Computed values

According to HSE06, the oxygen interstitial (O_i) in the vicinity of the SiO<sub>2</sub>–4H-SiC(11-20) interface (on the a-SiO<sub>2</sub> side, 0.8 Å from interface 1, bonds to Si: 2 at charge +1, 2 at charge -2) (remark: one site in one model; shallow levels aren't counted; its rebonding leaves an atom further out short of a bond; the defect moves or rebonds away from this site; a charge may be bound only by the small cell; its depth differs with its charge) has a most stable defect charge state at the valence-band edge of 4H-SiC of 1 e and a lowest-formation-energy charge state at the 4H-SiC conduction band minimum of -2 e.